{"compound": "trigonal VMoN2", "space_group": "P-3m1, trigonal", "system": "(10-10)-oriented surface, 4.9 Å film", "method": "DFT (LDA)", "remark": "doubtful: it includes the strain energy of another functional's geometry", "surface energy σ [J/m²]": 2.5}
{"compound": "MnP-type PdSi", "space_group": "Pnma", "system": "neutral Pd vacancy, 32-atom cell", "method": "LAK", "near-Fermi-level density of states (DOS, window half-width ≈ 0.4 eV) [states/eV per atom]": 0.249}
{"compound": "orthorhombic Sn3SiGe2C2", "space_group": "Cmm2, orthorhombic", "method": "DFT-PBE", "near-Fermi-level density of states (DOS, window half-width ≈ 0.4 eV) [states/eV per atom]": 0.276, "frequency of the highest optical mode at Γ in the computed cell [cm^-1]": 665.0}
{"compound": "rhombohedral Al2CS", "space_group": "R3m, rhombohedral", "system": "P substituting for C (P_C), under -2% of biaxial strain in the (0001) plane (on the ordered crystal's own axes), 1 in 7", "method": "PET-OMat-S (machine-learned potential)", "energy of substitution [eV]": -0.4}
{"compound": "orthorhombic TiNbP2", "space_group": "Imm2, orthorhombic", "system": "(100)-oriented surface, 6.6 Å film", "method": "DFT-PBEsol", "remark": "doubtful: it includes the strain energy of another functional's geometry", "surface energy σ [J/m²]": 2.6}
{"compound": "tetragonal ZnCdO2", "space_group": "P4/mmm, tetragonal", "system": "(110)-oriented surface, 11.5 Å film", "method": "DFT (r2SCAN)", "electron affinity χ [eV]": 4.4}
{"compound": "hexagonal NbWS4", "space_group": "P-6m2, hexagonal", "system": "Cl substituting for S (Cl_S) (next to 3 W), under +3% of biaxial strain in the (0001) plane, 6.25% Cl", "method": "DFT (LDA)", "near-Fermi-level density of states (DOS, window half-width ≈ 0.4 eV) [states/eV per atom]": 0.411}
{"compound": "BiCrS2Br2", "space_group": "Pmm2", "method": "rev-vdW-DF2", "E_form [eV per atom]": -0.7}